Computed values

(110)-oriented D03 TaW3 surface, 6.7-Å-thick slab by SevenNet-l3i5 (machine-learned potential) -> specific surface energy 3.06 J m⁻²
(110)-oriented zinc-blende indium(III) nitride surface, 7.1-Å-thick slab by PET-OMAD-S (machine-learned potential) -> specific surface energy 1.44 J m⁻²
(110)-oriented HfPtS2Se2 surface (Imm2, no. 44), 15.8-Å-thick slab by RPBE (remark: doubtful: it includes the strain energy of another functional's geometry) -> specific surface energy 0.37 J m⁻²
(100)-oriented TiNbO4 surface (Cmmm, no. 65), 13.2-Å-thick slab by PBEsol -> specific surface energy 0.73 J m⁻²
CoCuSi2 (Pmc21), (010) surface, 11.3 Å film by r2SCAN (remark: doubtful: it includes the strain energy of another functional's geometry) -> specific surface energy 1.82 J m⁻²
(010)-oriented Hf3SiO8 surface (Cmmm, no. 65), 9.9-Å-thick slab by r2SCAN (remark: doubtful: it includes the strain energy of another functional's geometry) -> specific surface energy 1.21 J m⁻²
Au (gold), (111) facet, 14.5-Å-thick slab by revPBE (remark: doubtful: it includes the strain energy of another functional's geometry) -> specific surface energy 0.88 J m⁻² [measured: Au (Fm-3m): mean surface energy = 1.39 J/m² (polycrystal)]
low cristobalite (silicon dioxide), (001) facet, 5.3-Å-thick slab by PBE+D3(BJ) (remark: doubtful: it includes the strain energy of another functional's geometry) -> specific surface energy 2.01 J m⁻² [measured: SiO2 (amorphous): mean surface energy = 0.259 J/m² (296 K, surface in air, HF solution calorimetry)]
chalcopyrite CuGaSe2 (I-42d), (110) surface, 3.9 Å film by PET-OMAD-S (machine-learned potential) -> specific surface energy 0.35 J m⁻²
(100)-oriented Au3Bi surface (Pmmn, no. 59), 9.3-Å-thick slab by PBE -> specific surface energy 0.65 J m⁻²
VPt3 (Pm-3m), (111) surface, 6.8 Å film by PBE -> specific surface energy 1.74 J m⁻²
MnP-type PtGe (Pnma), (100) surface, 8.6 Å film by MACE-MPA-0 (machine-learned potential) -> specific surface energy 1.23 J m⁻²
Ta2O5 (tantala) (Cmmm, no. 65), (010) facet, 12.9-Å-thick slab by MACE-MPA-0 (machine-learned potential) -> specific surface energy 0.69 J m⁻²
TiGeSi (C2/c), (010) surface, 4.2 Å film by MACE-MPA-0 (machine-learned potential) -> specific surface energy 1.43 J m⁻²
(11-20)-oriented In3AsSb2 surface (P3m1, no. 156), 9.0-Å-thick slab by LDA (remark: doubtful: it includes the strain energy of another functional's geometry) -> specific surface energy 0.54 J m⁻²
(11-20)-oriented MnZnO2 surface (P-6m2, no. 187), 5.3-Å-thick slab by MACE-MPA-0 (machine-learned potential) (remark: not the ground state) -> specific surface energy 0.89 J m⁻²
KLaTiO4 (P4/nmm), (100) surface, 5.7 Å film by r2SCAN+rVV10 -> specific surface energy 1.18 J m⁻²
(100)-oriented marcasite-type osmium diantimonide surface, 11.9-Å-thick slab by r2SCAN -> specific surface energy 2.00 J m⁻²
HfTiO4 (hafnium titanate) (Pmn21, no. 31), (100) facet, 3.9-Å-thick slab by SevenNet-l3i5 (machine-learned potential) -> specific surface energy 0.42 J m⁻²
NbCrGe (P-62m), (10-10) surface, 5.8 Å film by PET-OMat-S (machine-learned potential) -> specific surface energy 2.31 J m⁻²
(010)-oriented SrSnS3 surface (Pnma, no. 62), 7.7-Å-thick slab by PBE (remark: doubtful: it includes the strain energy of another functional's geometry) -> specific surface energy 0.44 J m⁻²
(100)-oriented CaNiZnP2 surface (I-4m2, no. 119), 5.8-Å-thick slab by PBEsol -> specific surface energy 0.98 J m⁻²
(010)-oriented orthorhombic silver sulphate surface, 14.2-Å-thick slab by r2SCAN -> specific surface energy 0.38 J m⁻²
HgTe (mercuric telluride) (F-43m, no. 216), (110) facet, 9.2-Å-thick slab by PBE (remark: doubtful: it includes the strain energy of another functional's geometry) -> specific surface energy 0.10 J m⁻²